| Compound | Symmetry | System | Method | Remark | Result |
|---|---|---|---|---|---|
| amorphous Ga₂O₃ (a-Ga₂O₃) | - | Ga atom (neighbours O at 1.86, 1.87 and 1.88 Å; H at 1.62 Å; nearest metal Ga at 3.03 Å; 1.62 Å from the defect) at an O vacancy holding two H (charge +2; as one H on metal and a hydroxyl; the missing O was bonded to 3 Ga; nearest metals Ga at 1.7 Å, Ga at 2.1 Å, Ga at 2.9 Å, Ga at 3.3 Å and Ga at 3.4 Å) | LAK ΔSCF on r2SCAN geometries | not checked against measurements; a learned potential made the glass; without the cell's charged background, about 0.2 eV higher per unit of positive charge | Ga 2p binding energy relative to the average for gallium in the defect-free film 0.53 eV |
| reaction Co(tmeda)Cl2* → Co(CH3N(CH2)CH2CH2N(CH3)CH3)Cl2* + H* on Co/Si-terminated CoSi(100) precovered with 3.8 I per nm² | - | 1.56 nm² cell, tmeda: tetramethylethylenediamine | harmonic transition-state theory on r2SCAN+rVV10//rev-vdW-DF2 | the same calculation in rev-vdW-DF2 missed its lab check on clean surfaces' barriers; the energy of spin polarization is rev-vdW-DF2's; the search may have missed a lower arrangement of the layer; the slab's lower magnetic state isn't used; may be too fast, as any rise to the separated fragments isn't counted; may be off by tenths of an eV, from the treatment of spin | log₁₀ of the forward rate constant kf (s⁻¹) at 200 °C -1.3; log₁₀ of the forward rate constant kf (s⁻¹) at 300 °C 1.0; log₁₀ of the forward rate constant kf (s⁻¹) at 400 °C 2.6 |
| monoclinic HfO₂ | - | Sc_Hf–W_Hf pair, charge 0, spin 1/2, about C1 symmetry, nucleus: Hf with 7 O at 2.04 to 2.23 Å, 3.42 Å from the atom with the most spin | HSE06 | hardly checked against measurements for such a metal; the isotropic part lacks core polarization | principal component of A(¹⁷⁷Hf) with the smallest absolute value 23.5 MHz; ¹⁷⁷Hf A-tensor eigenvalue of intermediate magnitude 24.2 MHz; ¹⁷⁷Hf A-tensor eigenvalue of largest magnitude 26.7 MHz |
| the reaction cyclo[CH(Si)CHCHCHCH]* → (Cp)* + Si* on Si-terminated Mo5Si3(110) | - | - | rev-vdW-DF2 | - | Si–C distance in the transition state, breaking bond 2.60 Å; abs(ν_imag) at the TS, rigid slab 95 1/cm; q_Bader(ads) at the TS -0.95 e; zero-point energy contribution to the forward activation barrier -0.04 eV |
| cubic Y₂O₃ | - | Hf_Y defect, at the Y site with 6 O neighbors (average distance 2.28 Å), spin moment 0 μB in the +1 charge state and 1 μB in the 0 charge state, with the +1 charge state in a metastable structure | r2SCAN | the host also self-traps holes; such barriers missed their lab check, and real ones can be far lower | classical hole-capture energy barrier from the crossing of the configuration-coordinate curves, initial charge 0 2.11 eV |
| AlN | - | Ca_Al–Y_Al pair, charge +1, spin 1, about Cs symmetry, nucleus: Al with 4 N at 1.86 to 1.90 Å, 1.9 Å from the atom with the most spin, mean of 2 alike | PBEsol on HSE06 geometries | - | ²⁷Al nuclear quadrupole coupling constant (NQCC) 5.17 MHz; atomic spin population (Voronoi partitioning) -0.001 electrons |
| Si diffusion along the Σ13 (510)[001] symmetric tilt grain boundary in fcc Al | - | - | r2SCAN | this method missed its lab check; may depend on the cell's width | diffusion activation energy along [001], including any defect formation 0.41 eV; activation energy difference relative to bulk diffusion, along the easiest direction -0.94 eV; activation energy in the easiest direction minus the bulk value, plus the segregation energy -1.36 eV |
| first transition state in the aqueous cleavage of the Si-O bond of Si(CF3)(OH)2-OSiH3 (a cluster model of a low-k film or a silane's monolayer) by OH⁻ | - | 3 further explicit waters, etchant at 1 mol/L, associative path; at this point: Si-O forms and 2 H transfers | B3LYP-D4/C-PCM | - | Si–O distance to the leaving group 1.646 Å; imag. freq. (abs. value) 137 1/cm; d(Si–O) of the forming bond 2.229 Å; angle between the forming bond and the leaving-group bond 84 deg |
| hydroxylated α-Al₂O₃(0001) (15.3 bridging OH/nm²) | - | Br atom (in AlBr2; bonded to Al; accepting an H bond from O; one of 2 alike) of the adsorbed product of the step O-H* + AlBr3 → O-AlBr2* + HBr, adsorbed at an areal density of 0.73/nm² | HSE06 ΔSCF on r2SCAN+rVV10 geometries | its lab check passed, but had no case like this; the product may have lower forms | Br 3d5/2 binding energy (referenced to the vacuum level of the adsorbate-free surface, calibrated to one measured line) 72.51 eV |
| Si–H cleavage reaction of SiH₂(OH)-H with HF₂⁻ in water | - | microsolvated by 3 extra waters, 1 mol/L etchant, associative route | ωB97M-V/C-PCM//B3LYP-D4 | this method missed its lab check; the change with temperature is unreliable | log₁₀(k_TST/s⁻¹) per bond (80 °C, [etchant] = 1 M) 3.8 |
| O vacancy near the interface of HfO2/SiO2 on Si(001) (model 2) | - | within amorphous SiO₂, 2.8 Å from interface 3 (second SiO₂/HfO₂ boundary), 2 Si neighbours at the site | HSE06 | one site in one model | integrated spin density in charge state 0 0.00 μ_B; minimum silicon–silicon separation across the vacancy in the 0 charge state 2.45 Å |
| GaP | F-43m | recoiling Ga atom, bonded to 4 P, 144-atom cell at 0 K, kicked about 3° off [-1-1-1], 68° from pointing at a bonded neighbour, on a line that passes 2.1 Å from the P atom 4.0 Å ahead | r2SCAN molecular dynamics | - | maximum kinetic energy of any atom other than the PKA at a recoil energy of 6.91 eV 1.8 eV; maximum kinetic energy of any atom other than the PKA at a recoil energy of 8.29 eV 2.7 eV; maximum kinetic energy of any atom other than the PKA at a recoil energy of 9.09 eV 3.2 eV; maximum kinetic energy of any atom other than the PKA at a recoil energy of 9.95 eV 0.4 eV |